Computed values

formula & symmetry & case & theory & remark & result \\
\hline
Ag8Al3 & C2/m & (100) surface, 8.8 Å film & HSE06 & - & workfunction 4.08 eV \\
NiSnSb & Pmn21 & (100) surface, 10.3 Å film & PBEsol & - & surface energy 1.04 J m-2 \\
intermetallic Hf3Ru4Al & #47 & - & HSE06 & - & E_f -0.99 eV per atom \\
BiSbSeTe2 & - & neutral missing Sb atom (v_{Sb}) (site 3 of 3) in a sheet, vs. pure elements, 30 atoms/cell & PET-MAD-S 1.6 (machine-learned potential) & doubtful: the cell, or its vacuum, may be too small for this result & E_form 1.38 eV \\